Formula & Space group & Case & Theory & Remark & Substitution energy [eV] \\
\hline
NiTeSe & P3m1, no. 156 & Co_Ni, 1/9 substitution & DFT (LDA) & doubtful: it includes the strain energy of another functional's geometry & -0.03 \\
wurtzite CdS & P63mc & Br substituting for S, under +0.75% of biaxial strain in the (0001) plane, 1 in 18 & DFT-PBE & - & 0.60 \\
marcasite-type RuTe2 & Pnnm & Ta substituting for Ru, 1 in 8 & DFT-PBE & - & 1.43 \\
TiTaAl6 intermetallic & P4/mmm, no. 123 & vanadium-for-Ti substitution, (001)-oriented, in-plane biaxial strain of +1%, 1 of 4 sites doped & DFT-PBE & - & 0.56 \\
cubic BAs & F-43m & Se substituting for As, 1 in 16 & PET-OMat-S+D3(BJ) (machine-learned potential) & - & 1.04 \\
rhodochrosite (manganese(II) carbonate) & R-3c, no. 167 & Ga_Mn, 1/8 substitution & DFT (LDA) & doubtful: it includes the strain energy of another functional's geometry & 1.50 \\
ordered HfTa1.5Nb0.5N3 & P-6m2, no. 187 & W_Nb, 1/4 substitution & DFT-PBEsol & - & 2.13 \\
TiZrCN & P4mm & Cl substituting for C (next to 5 Ti and 1 Zr), 1 in 8 & DFT-PBEsol & - & 0.55 \\
Li2AgAl intermetallic & F-43m, no. 216 & Zn_Al, 1/8 substitution & PW91 & - & 0.17 \\
ordered Mg2Sn0.5Si0.5O4 & F-43m, no. 216 & Al_Mg, 1/8 substitution & PBEsol+D3(BJ) & doubtful: it includes the strain energy of another functional's geometry & 1.13 \\
ordered TiGa0.75Al0.25 & Pmmm, no. 47 & Sn_Ga (site 1 of 3), 1/12 substitution & DFT-PBEsol & - & 0.54 \\
elemental silicon-XII & - & Sb_Si (site 2 of 2), 1/32 substitution & MACE-MPA-0 (machine-learned potential) & doubtful & 0.45 \\